Computed values

* MnFe8Co3Ni4 (P4mm): HSEsol calculated band-gap energy 0.00 eV
* WCo6Al5 (Cmmm, No. 65), antiferromagnetic order between adjacent (001) planes: r²SCAN calculated band-gap energy 0.00 eV
* C18H8N4Te2 (C2/m), -2% biaxial strain in the (001) plane: r2SCAN+D3(BJ) calculated band-gap energy 0.00 eV
* Ag6Si2O7 (P2/c): r2SCAN0 (remark: doubtful: the cell may not be fully relaxed) calculated band-gap energy 2.41 eV
* SiC2N4 (Pn-3m, No. 224): BLYP calculated band-gap energy 4.29 eV
* TiSnTaSe6 (P3m1, No. 156): HSE06+D3(BJ) calculated band-gap energy 0.00 eV
* CH5NO2 (Pc, No. 7): DD-RSH-CAM calculated band-gap energy 10.24 eV
* TaVIr10 (Imm2): GGA-PBEsol calculated band-gap energy 0.00 eV
* BaSrP2F10 (Imm2, No. 44), at the lattice parameters of BaSrB2F10: HSE calculated band-gap energy 5.57 eV
* HfZr3S6Se2 (R-3m, No. 166): GGA-PBEsol (remark: doubtful: the gap is so narrow that the bands may be crossed or inverted) calculated band-gap energy 0.04 eV
* TaAg6Al5 (Cmmm, No. 65), at the lattice parameters of TaRu6Al5: HSE calculated band-gap energy 0.00 eV
* BaCu2Si (Pmmn, No. 59): HSE calculated band-gap energy 0.00 eV